| compound | space group | case | theory | result |
|---|---|---|---|---|
| hexagonal VTcSi₄ | P6₄22, hexagonal | - | r2SCAN | calculated electronic band gap 0.55 eV |
| tetragonal Ti₁₀C₉N | P4/m, tetragonal | slab: large | r2SCAN | H adsorption energy (r2SCAN) -0.44 eV |
| rhombohedral MgMoN₂ | R3m, rhombohedral | - | r2SCAN | density 6.36 g/cm³; decomposition energy ΔEd (compound minus competing phases) 14 meV per atom; energy of cohesion 5.28 eV per atom |
| monoclinic Mg₃₅Mn₄GeO₄₀ | Cm, monoclinic | - | r²SCAN+U | B0 162 GPa |
| cubic Li₆MgO₄ | Fd3̄m, cubic | - | r2SCAN | E_form -2.07 eV per atom |
| perovskite strontium hafnium sulfide(121) surface | Pnma, orthorhombic | - | r2SCAN | surface energy γ 0.70 J/m^2 |
| orthorhombic ZrTiSi₄ | Amm2, orthorhombic | - | r2SCAN | volume 15.5 Å^3/atom |
| CsZnScSeS2 | Cmc21 | P on S's site | the study of a defect in HSE06 (with r²SCAN's lattice and size correction) | EC − ED (HSE06) 2.44 eV; defect acceptor charge transition level (CTL) relative to EV from the HSE06 hybrid functional 0.76 eV; distance of the deepest charge transition level from the closer band edge, calculated with HSE06 0.76 eV |